DFT results

B diffusion along the coincident-site Ru(0001)/TiN(111) heterointerface (N-terminated TiN), near-coincidence 16:13 cell, rotated through 13.9°, TiN layer under 0.3% and 0.3% in-plane strain | PBEsol (remark: the same calculation in r2SCAN missed its lab check; an idealized interface) | energy of the substitutional B above the most stable state of B there 0.80 eV | energy of the interstitial B above the most stable state of B there 0.00 eV
B diffusion along the (11-22)[1-100] symmetric tilt grain boundary in hcp Ru | r²SCAN (remark: this method missed its lab check) | energy of the substitutional B above the most stable state of B there 1.96 eV | energy of the interstitial B above the most stable state of B there 0.00 eV
B diffusion along the Σ3(111)[11̄0] symmetric tilt GB in fcc Rh | PBEsol (remark: the same calculation in r2SCAN missed its lab check) | energy of the substitutional B above the most stable state of B there 1.26 eV | energy of the interstitial B above the most stable state of B there 0.00 eV
interfacial diffusion of B along the N-terminated Ir(111)–TiN(111) coincidence boundary, near-coincidence 16:13 cell, rotated through 13.9°, TiN layer under 0.8% and 0.8% in-plane strain | PBEsol (remark: the same calculation in r2SCAN missed its lab check; an idealized interface) | energy of the substitutional B above the most stable state of B there 0.00 eV | energy of the interstitial B above the most stable state of B there 0.13 eV